First-principles data

## the reaction MoCp(CO)2(NO)* → Mo(CO)2(NO)* + (Cp)* on Mo(321) precovered with 1.8 (Cp) per nm², 1.67 nm² cell
rev-vdW-DF2 results
remark: this method missed its lab check on clean surfaces' barriers; an adsorbed state may be short-lived; the barrier may be far too high, as the path may not begin at the reactant's lowest pose
activation energy from the adsorbed reactant: 1.53 eV

## CCC(a) → C2(a) + C(a) on the ruthenium (101̄5) surface
rev-vdW-DF2 results
remark: this method missed its lab check
activation energy from the adsorbed reactant: 0.94 eV